Calculated properties

1. Li₂Ti₂VN₅ (space group Cc): DFT (r2SCAN) calculated minimum direct band gap 0.90 eV
2. InAlSe₂ (space group I4/mcm): r²SCAN+rVV10 formation energy from the elements -0.83 eV/atom